Simulation summary

| crystal | space group | theory | result |
|---|---|---|---|
| hexagonal MoO₃ | P6₃, #173 | r2SCAN | effective e_33 along the optimum direction 2.80 C m⁻²; maximum d_33 over all directions 26.3 pC/N; maximum shear piezoelectric coefficient d 61.3 pC/N; absolute value of the hydrostatic piezoelectric charge coefficient 12.9 pC/N; maximum g_33 over all directions 109 mV m/N; max. coupling kt² 30.0 % |
| tetragonal Sr₂ZnSi₂O₇ | P-42₁m, #113 | r2SCAN | effective e_33 along the optimum direction 0.01 C m⁻²; maximum d_33 over all directions 0.2 pC/N; maximum shear piezoelectric coefficient d 1.7 pC/N; absolute value of the hydrostatic piezoelectric charge coefficient 0.0 pC/N; maximum g_33 over all directions 3.0 mV m/N; max. coupling kt² 0.0 % |
| orthorhombic Cd₃SeS₂ | Fdd2, #43 | r2SCAN+rVV10 and r2SCAN | effective e_33 along the optimum direction 0.34 C m⁻²; maximum d_33 over all directions 7.3 pC/N; maximum shear piezoelectric coefficient d 12.7 pC/N; absolute value of the hydrostatic piezoelectric charge coefficient 0.0 pC/N; maximum g_33 over all directions 85.3 mV m/N; max. coupling kt² 1.6 % |
| Bi6ZnO8(SO4)2 | C2 | r2SCAN | effective e_33 along the optimum direction 1.29 C m⁻²; maximum d_33 over all directions 13.6 pC/N; maximum shear piezoelectric coefficient d 21.6 pC/N; absolute value of the hydrostatic piezoelectric charge coefficient 15.8 pC/N; maximum g_33 over all directions 60.7 mV m/N; max. coupling kt² 7.9 % |
| orthorhombic Gd₃GaO₆ | Cmc2₁, #36 | r2SCAN and HSE06 | effective e_33 along the optimum direction 0.25 C m⁻²; maximum d_33 over all directions 2.4 pC/N; maximum shear piezoelectric coefficient d 6.0 pC/N; absolute value of the hydrostatic piezoelectric charge coefficient 0.5 pC/N; maximum g_33 over all directions 18.6 mV m/N; max. coupling kt² 0.2 % |
| alpha-HfW₂O₈ | - | r2SCAN | effective e_33 along the optimum direction 0.19 C m⁻²; maximum d_33 over all directions 3.2 pC/N; maximum shear piezoelectric coefficient d 5.6 pC/N; absolute value of the hydrostatic piezoelectric charge coefficient 0.0 pC/N; maximum g_33 over all directions 35.1 mV m/N; max. coupling kt² 0.3 % |
| tetragonal Rb₂V₃O₈ | P4bm, #100 | r2SCAN+U and HSE06 | effective e_33 along the optimum direction 0.38 C m⁻²; maximum d_33 over all directions 12.1 pC/N; maximum shear piezoelectric coefficient d 25.5 pC/N; absolute value of the hydrostatic piezoelectric charge coefficient 8.0 pC/N; maximum g_33 over all directions 200 mV m/N; max. coupling kt² 4.9 % |
| rhombohedral Zn₂ScSbO₆ | R3, #146 | r2SCAN | effective e_33 along the optimum direction 0.89 C m⁻²; maximum d_33 over all directions 3.7 pC/N; maximum shear piezoelectric coefficient d 6.1 pC/N; absolute value of the hydrostatic piezoelectric charge coefficient 3.9 pC/N; maximum g_33 over all directions 24.1 mV m/N; max. coupling kt² 1.7 % |
| ZnAlAsS | R3m | r2SCAN | effective e_33 along the optimum direction 0.18 C m⁻²; maximum d_33 over all directions 0.9 pC/N; maximum shear piezoelectric coefficient d 1.1 pC/N; absolute value of the hydrostatic piezoelectric charge coefficient 2.1 pC/N; maximum g_33 over all directions 10.7 mV m/N; max. coupling kt² 0.2 % |
| triclinic RbHSeO₄ | P1, #1 | r2SCAN | effective e_33 along the optimum direction 0.19 C m⁻²; maximum d_33 over all directions 7.7 pC/N; maximum shear piezoelectric coefficient d 14.0 pC/N; absolute value of the hydrostatic piezoelectric charge coefficient 4.2 pC/N; maximum g_33 over all directions 137 mV m/N; max. coupling kt² 1.8 % |
| orthorhombic Ge₂ON₂ | Cmc2₁, #36 | r2SCAN | effective e_33 along the optimum direction 0.33 C m⁻²; maximum d_33 over all directions 3.0 pC/N; maximum shear piezoelectric coefficient d 7.5 pC/N; absolute value of the hydrostatic piezoelectric charge coefficient 1.4 pC/N; maximum g_33 over all directions 47.3 mV m/N; max. coupling kt² 0.6 % |
| trigonal Pb₃Zr₂TiO₉ | P3m1, #156 | r2SCAN | effective e_33 along the optimum direction 8.58 C m⁻²; absolute value of the hydrostatic piezoelectric charge coefficient 16.6 pC/N; maximum g_33 over all directions 82.1 mV m/N; max. coupling kt² 36.7 %; k²_max (thickness-shear mode) 76.1 %; max. e31,f (clamped film) 15.1 C m⁻² |
| AgGa3As2Se2 | P-4m2 | r2SCAN | effective e_33 along the optimum direction 0.00 C m⁻²; maximum d_33 over all directions 0.1 pC/N; maximum shear piezoelectric coefficient d 0.8 pC/N; absolute value of the hydrostatic piezoelectric charge coefficient 0.0 pC/N; maximum g_33 over all directions 0.6 mV m/N; max. coupling kt² 0.0 % |
| trigonal ordered MoTe₁.₅Se₀.₅ | P3m1, #156 | r2SCAN+rVV10 and r2SCAN | effective e_33 along the optimum direction 0.19 C m⁻²; maximum d_33 over all directions 4.2 pC/N; maximum shear piezoelectric coefficient d 3.3 pC/N; absolute value of the hydrostatic piezoelectric charge coefficient 4.0 pC/N; maximum g_33 over all directions 55.5 mV m/N; max. coupling kt² 1.0 % |
| monoclinic ordered AgAlTe₁.₅S₀.₅ | C2, #5 | r2SCAN+rVV10 and r2SCAN | effective e_33 along the optimum direction 0.21 C m⁻²; maximum d_33 over all directions 4.7 pC/N; maximum shear piezoelectric coefficient d 10.5 pC/N; absolute value of the hydrostatic piezoelectric charge coefficient 1.6 pC/N; maximum g_33 over all directions 55.5 mV m/N; max. coupling kt² 0.7 % |
| gamma-CaSO₄ | P6₄22, #181 | r2SCAN | effective e_33 along the optimum direction 0.00 C m⁻²; maximum d_33 over all directions 0.0 pC/N; maximum shear piezoelectric coefficient d 0.9 pC/N; absolute value of the hydrostatic piezoelectric charge coefficient 0.0 pC/N; maximum g_33 over all directions 0.0 mV m/N; max. coupling kt² 0.0 % |
| Sr2Ga2SiO7 | P21 | r2SCAN | effective e_33 along the optimum direction 0.14 C m⁻²; maximum d_33 over all directions 1.6 pC/N; maximum shear piezoelectric coefficient d 4.9 pC/N; absolute value of the hydrostatic piezoelectric charge coefficient 0.5 pC/N; maximum g_33 over all directions 21.5 mV m/N; max. coupling kt² 0.2 % |
| cubic Ag₃TaS₄ | P-43m, #215 | r2SCAN+rVV10 and r2SCAN | effective e_33 along the optimum direction 0.03 C m⁻²; maximum d_33 over all directions 2.6 pC/N; maximum shear piezoelectric coefficient d 4.6 pC/N; absolute value of the hydrostatic piezoelectric charge coefficient 0.0 pC/N; maximum g_33 over all directions 60.5 mV m/N; max. coupling kt² 0.1 % |
| orthorhombic Au₃NbTe₂Se₂ | Cmm2, #35 | r2SCAN+rVV10 and r2SCAN | effective e_33 along the optimum direction 0.20 C m⁻²; maximum d_33 over all directions 5.8 pC/N; maximum shear piezoelectric coefficient d 11.7 pC/N; absolute value of the hydrostatic piezoelectric charge coefficient 0.7 pC/N; maximum g_33 over all directions 65.4 mV m/N; max. coupling kt² 0.8 % |
| monoclinic BaMg₂Ga₂N₄ | Cm, #8 | r2SCAN | effective e_33 along the optimum direction 0.36 C m⁻²; maximum d_33 over all directions 2.0 pC/N; maximum shear piezoelectric coefficient d 4.0 pC/N; absolute value of the hydrostatic piezoelectric charge coefficient 0.3 pC/N; maximum g_33 over all directions 14.1 mV m/N; max. coupling kt² 0.4 % |
| orthorhombic CdBeS₂ | Pmc2₁, #26 | r2SCAN | effective e_33 along the optimum direction 0.23 C m⁻²; maximum d_33 over all directions 2.7 pC/N; maximum shear piezoelectric coefficient d 5.4 pC/N; absolute value of the hydrostatic piezoelectric charge coefficient 0.6 pC/N; maximum g_33 over all directions 34.0 mV m/N; max. coupling kt² 0.5 % |
| tetragonal ordered Mg₀.₅Cd₀.₅GeAs₂ | I-4, #82 | r2SCAN+rVV10 and r2SCAN | effective e_33 along the optimum direction 0.07 C m⁻²; maximum d_33 over all directions 1.0 pC/N; maximum shear piezoelectric coefficient d 2.3 pC/N; absolute value of the hydrostatic piezoelectric charge coefficient 0.0 pC/N; maximum g_33 over all directions 8.4 mV m/N; max. coupling kt² 0.0 % |
| I-Cu₂WS₄ | - | r2SCAN+rVV10 and r2SCAN | effective e_33 along the optimum direction 0.02 C m⁻²; maximum d_33 over all directions 1.0 pC/N; maximum shear piezoelectric coefficient d 3.3 pC/N; absolute value of the hydrostatic piezoelectric charge coefficient 0.0 pC/N; maximum g_33 over all directions 17.9 mV m/N; max. coupling kt² 0.0 % |
| CdBeSe2 | Pna21 | r2SCAN | effective e_33 along the optimum direction 0.11 C m⁻²; maximum d_33 over all directions 1.9 pC/N; maximum shear piezoelectric coefficient d 4.6 pC/N; absolute value of the hydrostatic piezoelectric charge coefficient 0.7 pC/N; maximum g_33 over all directions 23.0 mV m/N; max. coupling kt² 0.1 % |